r2SCAN+rVV10 gives a full inhibitor layer of methoxytrimethylsilane (bound by SiMe3(OMe) + H* → SiC3H9* + CH4O) on amorphous HfO2 with 6.7 OH per nm² (1.19 nm² cell, 2.5 molecules per nm²) (remark: one patch of a glass that a learned potential made) a slab HOMO energy vs. vacuum of -5.55 eV and a lowest unoccupied level of the slab relative to vacuum of -1.17 eV.
r2SCAN+rVV10 predicts that the reaction Ga(C2H5)2* → GaH(C2H5)* + C2H4(g) (β-hydride elimination; the group's β H atom goes to the Ga atom that bore the alkyl) at the two atoms of one dimer (Si-Ga(C2H5)2 and Si-H) on otherwise hydrogen-covered, 2×1-reconstructed (001) surface of silicon (computational cell spanning 2.36 nm^2) (remark: its k-points omit Γ, so the gap may be too wide) has an E_HOMO (slab, vs. vacuum, before reaction) of -5.20 eV, a lowest unoccupied orbital energy of the unreacted slab on the vacuum scale of -3.23 eV, an energy of the slab's highest occupied state with respect to vacuum after reaction and desorption of any gaseous byproduct of -5.30 eV and a vacuum-aligned lowest empty level of the slab after reaction and purge of any gaseous product of -3.33 eV.
r2SCAN+rVV10 gives initially bare diamond(100), with symmetric dimers (2×1), after adsorbing 7.9 O per nm² (1.01 nm² cell) (remark: a rebuilt layer, which a real surface needn't reach; r2SCAN+rVV10's magnetism here may be an artefact; this method missed its lab check on level shifts) a highest occupied state of the slab relative to the vacuum level of -7.63 eV and a LUMO energy of the slab with respect to the vacuum level of -4.98 eV.
r2SCAN+rVV10 predicts that the etch step (*O)2Si(OH)2 + H3PO4(g) → (*O)Si(OH)2(OPO(OH)2) + *OH (H3PO4 breaking the Si-O back bond; once the site has reacted with 1 H2O) on OH-functionalized amorphous SiO₂ at 4.1 OH/nm² (Si site with initial Si-O bond lengths of 1.61, 1.63, 1.63 and 1.63 Å, cleavage of the 1.63 Å bond, 1.45 nm² surface cell) (remark: one patch of a glass that a learned potential made; one site of one small amorphous model; the surface is metastable, as it has a lower form) has a HOMO level of the slab before the etch step (E_vac = 0) of -8.05 eV, a slab conduction band minimum (CBM) including surface states, relative to vacuum, before reaction of -1.76 eV and a transition-state shift in the cell's outward dipole moment, referenced to the surface before the step of -0.22 e Å.
r2SCAN+rVV10 predicts that the etch step *AlF3 + HF(g) → *AlF3-F + H (on 1 O) (HF splitting its H-F bond) on fluorinated α-Al2O3(1-102), with 8.2 terminal F and 8.2 bridging F per nm² (lateral cell size: 1.22 nm²) (remark: the surface is metastable, as it has a lower form) has a HOMO level of the slab before the etch step (E_vac = 0) of -11.29 eV and a slab conduction band minimum (CBM) including surface states, relative to vacuum, before reaction of -5.06 eV.
r2SCAN+rVV10 predicts that an inhibitor layer of 2,2,6,6-tetramethyl-3,5-heptanedione (enol) (bound by Hthd + NH2* → C11H19O2* + NH3) on a-Si₃N₄ with 4.3 NH₂/nm² and 4.3 NH/nm² (lateral cell area 1.16 nm², 0.9 molecules per square nanometre) (remark: one patch of a glass that a learned potential made; the slab has a lower form; this layer may not form) has a slab HOMO energy vs. vacuum of -4.49 eV and a lowest unoccupied level of the slab relative to vacuum of -1.83 eV.
HSE06//r2SCAN+rVV10 gives a single-layer MoS₂ sheet with 0.7 sulfur atoms removed per square nanometer and 2 O put in place of each (in-plane supercell area: 1.40 nm2) a highest occupied state of the slab relative to the vacuum level of -6.74 eV and a LUMO energy of the slab with respect to the vacuum level of -4.66 eV.
r2SCAN+rVV10 gives a full inhibitor layer of (dimethylamino)trimethylsilane (bound by SiMe3(NMe2) + H* → SiC3H9* + C2H7N) on Si₀.₅Ge₀.₅(100)-(2×1) slab with one H adsorbed on each atom of the surface dimers (lateral cell area 1.22 nm², 2.4 molecules per square nanometre) (remark: this layer may not form) a slab HOMO energy vs. vacuum of -4.31 eV and a lowest unoccupied level of the slab relative to vacuum of -2.64 eV.
r2SCAN+rVV10 predicts that a neutral Ge atom on C's site in H-covered diamond(111) (computational cell spanning 0.88 nm^2) (remark: its k-points omit Γ, so the gap may be too wide) has a highest occupied level of the slab (with Ge in the third atomic layer, relative to vacuum) of -3.61 eV, a lowest unoccupied level of the slab (with Ge in the third atomic layer, relative to vacuum) of -0.59 eV, a highest occupied level of the slab (with Ge in the fourth atomic layer, relative to vacuum) of -3.65 eV and a lowest unoccupied level of the slab (with Ge in the fourth atomic layer, relative to vacuum) of -0.60 eV.
r2SCAN+rVV10 predicts that the etch step *ZnF + HCl(g) → *ZnF-Cl + H (on 1 F) (HCl splitting its H-Cl bond) on fluorinated wurtzite ZnO(0001), with 5.6 bridging F per nm² (site with four O–Zn bonds (1.94, 2.01, 2.04, 2.05 Å) on one O in the starting structure, 1.08 nm² per cell) (remark: the polar slab has an unscreened field) has a HOMO level of the slab before the etch step (E_vac = 0) of -6.82 eV, a slab conduction band minimum (CBM) including surface states, relative to vacuum, before reaction of -5.23 eV and a change in outward dipole moment per cell from the initial surface to the adsorbed products of -0.07 e Å.
r2SCAN+rVV10 gives the etch step (*Ge)3GeH + HF(g) + H2O(g) → (*Ge)2GeHF + *GeH + H2O(g) (HF breaking the Ge-Ge back bond, with H2O as the proton's relay) on H-covered Ge(111) with one adatom bound to each topmost Ge (lateral cell size: 1.25 nm²) (remark: its k-points omit Γ, so the gap may be too wide) a HOMO level of the slab before the etch step (E_vac = 0) of -4.69 eV, a slab conduction band minimum (CBM) including surface states, relative to vacuum, before reaction of -3.21 eV and a slab HOMO energy vs. vacuum after reaction, with any gas-phase product removed of -4.94 eV.
r2SCAN+rVV10 gives a neutral Sn atom on Si's site in strained H:Si(001)-2×1 (ε∥ = −1.5%) (computational cell spanning 2.29 nm^2) (remark: its k-points omit Γ, so the gap may be too wide) a highest occupied level of the slab (with Sn in the third atomic layer (between the dimer rows), relative to vacuum) of -4.98 eV, a lowest unoccupied level of the slab (with Sn in the third atomic layer (between the dimer rows), relative to vacuum) of -3.69 eV, a highest occupied level of the slab (with Sn in the third atomic layer (under a dimer row), relative to vacuum) of -5.01 eV and a lowest unoccupied level of the slab (with Sn in the third atomic layer (under a dimer row), relative to vacuum) of -3.72 eV.